DFT results

formula; symmetry; measured; method; remark; calculated E_g [eV]
LiBa2Mg2Al5N8; P-1; -; HSE06; -; 3.6
Ca2CdS3; P-3m1; -; DD-r2SCANH with spin-orbit coupling; -; 4.3
monoclinic Al2Si2O7; C2/c, #15; -; an optimally tuned hybrid; -; 9.3
orthorhombic SnSrBa; Pnma, #62; -; PBEsol; -; 0.0
monoclinic Ru2Zr2C3; C2/m, #12; -; PBE0; -; 0.0
monoclinic AlZn4Cd11PTe15; Cm, #8; -; HSEsol; -; 1.7
tetragonal LaNaOTe; P4/nmm, #129; -; HSE06; -; 2.9
W3TeS5; C2/m; -; HSE06; -; 0.9
hexagonal actinium chloride; P6_3/m, #176; -; r2SCAN+rVV10; -; 5.5
hexagonal SnTiBa3S7; P6_3, #173; -; HSE06; -; 1.4
rock-salt germanium telluride; -; GeTe (amorphous): optical gap 0.7 eV (298 K, Tauc gap); HSE06; -; 0.5
orthorhombic Pt5CoHf2; Amm2, #38; -; r2SCAN; -; 0.0
tetragonal MgBiLiO4; P4_122, #91; -; r2SCAN+rVV10; -; 1.8
orthorhombic perovskite sodium tantalate; Pnma, #62; band gap 4.0 eV (perovskite, approximate); DD-r2SCANH with spin-orbit coupling; -; 4.8
triclinic thulium hafnate; P1, #1; -; HSE06; 4f levels left out; 6.0
Cu2BeSiSe2S2; Pc; -; HSE06; -; 3.0